Computed values

We ran RPBE//rev-vdW-DF2 on Ru(C2H5)(ads) on Ru(10-11) (remark: the same calculation in rev-vdW-DF2 missed its lab check) and found that its formation energy, ΔE_form, using solid Ru, CH4 gas and H2 gas as references is 1.67 eV.